First-principles data

[harmonic transition-state theory on rev-vdW-DF2] the reaction SiHCl3* → SiCl3* + H* on Co/Si-terminated CoSi(100) precovered with 1.9 (Cp) per nm², 1.56 nm² cell (remark: this method missed its lab check on clean surfaces' barriers; may be too fast, as any rise to the separated fragments isn't counted): log10(k1/s⁻¹), forward step, T = 200 °C = 8.6, log10(k1/s⁻¹), forward step, T = 300 °C = 9.3, log10(k1/s⁻¹), forward step, T = 400 °C = 9.8
[harmonic transition-state theory on rev-vdW-DF2] reaction Ir(EtCp)(chd)* → Ir(chd)* + (EtCp)* on Ir(211) precovered with 7.7 O per nm², 1.82 nm² cell, chd: 1,3-cyclohexadiene (remark: this method missed its lab check on clean surfaces' barriers; an adsorbate's ring lies on the surface, and has nearly left its metal; the barrier may be too high, as the path starts above the reactants' lowest state; may be too fast, as any rise to the separated fragments isn't counted): log10(k1/s⁻¹), forward step, T = 200 °C = 7.7, log10(k1/s⁻¹), forward step, T = 300 °C = 8.8, log10(k1/s⁻¹), forward step, T = 400 °C = 9.5
[harmonic transition-state theory on optB88-vdW//rev-vdW-DF2] bromine loss from adsorbed SiBr3N(CH3)2 (SiBr3N(CH3)2* → SiBr2N(CH3)2* + Br*) on the Si/Ti-terminated C54-TiSi2(131) slab with bulk axes a < b < c (remark: the same calculation in rev-vdW-DF2 missed its lab check on barriers; no saddle was found on the path): log10(k1/s⁻¹), forward step, T = 200 °C = 11.6, log10(k1/s⁻¹), forward step, T = 300 °C = 11.8, log10(k1/s⁻¹), forward step, T = 400 °C = 12.0, reactive sticking coefficient at 300 °C (log10) = 0.0
[harmonic transition-state theory on r2SCAN+rVV10//rev-vdW-DF2] surface reaction TiI4(ads) + SiI3(ads) → TiI3(ads) + SiI4(ads) on Si/Ti-terminated Ti5Si3(0001) (remark: the same calculation in rev-vdW-DF2 missed its lab check on barriers; run without spin, with rev-vdW-DF2's change with spin added; the program warned about an electronic state; the barrier may be far too high, as the path may not begin at the reactant's lowest pose): log10 of the forward rate coefficient in s⁻¹ per surface site at 200 °C, for unit coverages of the reactants = -26.2, log10 of the forward rate coefficient in s⁻¹ per surface site at 300 °C, for unit coverages of the reactants = -19.4, log10 of the forward rate coefficient in s⁻¹ per surface site at 400 °C, for unit coverages of the reactants = -14.6, common logarithm of the rate constant of the back reaction in s⁻¹ per site, at 300 °C and unit coverages = -7.0
[harmonic transition-state theory on r2SCAN+rVV10//rev-vdW-DF2] decomposition of N(CH3)2* to CH3N* + CH3* on D0₂₃-structured (I4/mmm) ZrAl3(110) with Al termination (remark: the same calculation in rev-vdW-DF2 missed its lab check on barriers): log10(k1/s⁻¹), forward step, T = 200 °C = -9.1, log10(k1/s⁻¹), forward step, T = 300 °C = -5.0, log10(k1/s⁻¹), forward step, T = 400 °C = -2.1, common logarithm of the rate constant of the back reaction in s⁻¹ per site, at 300 °C and unit coverages = -7.9
[harmonic transition-state theory on optB88-vdW//rev-vdW-DF2] splitting of adsorbed SiH3Br into adsorbed SiH3 and one bromine adatom on the silicon-terminated (210) face of HfSi (axis lengths b < c < a) (remark: the same calculation in rev-vdW-DF2 missed its lab check on barriers; it probably has a faster way to split): log10(k1/s⁻¹), forward step, T = 200 °C = 8.4, log10(k1/s⁻¹), forward step, T = 300 °C = 9.1, log10(k1/s⁻¹), forward step, T = 400 °C = 9.7, common logarithm of the rate constant of the back reaction in s⁻¹ per site, at 300 °C and unit coverages = 5.7, reactive sticking coefficient at 300 °C (log10) = 0.0
[harmonic transition-state theory on rev-vdW-DF2] CH2C(O)CHC(CH)O* + O* → CH2C(O)CHC(C)O* + OH* on Rh(100) (remark: this method missed its lab check on barriers): log10 of the forward rate coefficient in s⁻¹ per surface site at 200 °C, for unit coverages of the reactants = 2.4, log10 of the forward rate coefficient in s⁻¹ per surface site at 300 °C, for unit coverages of the reactants = 4.2, log10 of the forward rate coefficient in s⁻¹ per surface site at 400 °C, for unit coverages of the reactants = 5.4, common logarithm of the rate constant of the back reaction in s⁻¹ per site, at 300 °C and unit coverages = 2.9
[harmonic transition-state theory on RPBE//rev-vdW-DF2] reaction Al(CH3CH(CH2)CH3)3* → Al(CH3CH(CH2)CH3)2* + CH3CH(CH2)CH3* on Al-terminated θ-CuAl2(001) precovered with 7.1 Cl per nm², cell cross-section 1.83 nm^2 (remark: the surface itself rearranges; it may split as it lands; the layer rearranges into a higher form than its reference, and a lower one may exist; may be too fast, as any rise to the separated fragments isn't counted; the reactant is unbound in this method, so this means little): log10(k1/s⁻¹), forward step, T = 200 °C = -11.3, log10(k1/s⁻¹), forward step, T = 300 °C = -7.4, log10(k1/s⁻¹), forward step, T = 400 °C = -4.7
[harmonic transition-state theory on r2SCAN+rVV10//rev-vdW-DF2] the reaction Ni(CH2CHCH2)(Cp)* → Ni(CH2CHCH2)* + (Cp)* on Al-terminated NiAl(100) (remark: the same calculation in rev-vdW-DF2 missed its lab check on barriers): log10(k1/s⁻¹), forward step, T = 200 °C = 10.4, log10(k1/s⁻¹), forward step, T = 300 °C = 10.9, log10(k1/s⁻¹), forward step, T = 400 °C = 11.2, common logarithm of the rate constant of the back reaction in s⁻¹ per site, at 300 °C and unit coverages = 0.2, reactive sticking coefficient at 300 °C (log10) = 0.0
[harmonic transition-state theory on RPBE//rev-vdW-DF2] reaction MoH2Cp2* → MoHCp2* + H* on Mo(110) precovered with 1.7 (Cp) per nm², cell cross-section 1.75 nm^2 (remark: an adsorbate's ring lies on the surface, and has nearly left its metal; may be too fast, as any rise to the separated fragments isn't counted): log10(k1/s⁻¹), forward step, T = 200 °C = 10.3, log10(k1/s⁻¹), forward step, T = 300 °C = 10.8, log10(k1/s⁻¹), forward step, T = 400 °C = 11.1
[harmonic transition-state theory on RPBE//rev-vdW-DF2] SiH2Cl2(ads) → SiHCl2(ads) + H(ads) on iPr-amd-precovered (1.3 nm⁻²) Ni/Si-terminated NiSi(111), 1.54 nm² cell, iPr-amd: N,N'-diisopropylacetamidinate (remark: the saddle is mainly another motion than the bond's breaking; the reactant is unbound in this method, so this means little): log10(k1/s⁻¹), forward step, T = 200 °C = 6.2, log10(k1/s⁻¹), forward step, T = 300 °C = 7.1, log10(k1/s⁻¹), forward step, T = 400 °C = 7.8
[harmonic transition-state theory on optB88-vdW//rev-vdW-DF2] the reaction Ru(C6H6)(tmm)* → Ru(C6H6)* + tmm* on Ru(0001) precovered with 3.1 tmm per nm², 1.59 nm² cell, tmm: trimethylenemethane (remark: the same calculation in rev-vdW-DF2 missed its lab check on clean surfaces' barriers; only an estimate, as no saddle converged; may be too fast, as any rise to the separated fragments isn't counted): log10(k1/s⁻¹), forward step, T = 200 °C = -55.4, log10(k1/s⁻¹), forward step, T = 300 °C = -43.3, log10(k1/s⁻¹), forward step, T = 400 °C = -34.9, log10 of the probability of reaction per impinging gas molecule at 300 °C, provided the layer does not block it = -54.3